Calculated properties

According to DFT (PBEsol), CsHgNO₃Cl₂ [#194] (under biaxial strain of +0.5% in the (101̄0) plane) has an atomic volume of 21.8 Å3/atom. According to DFT (PBEsol), YSc₂S₃ [#164] (uniaxial strain ε = -2% along [112̄0]) has an atomic volume of 18.0 Å3/atom.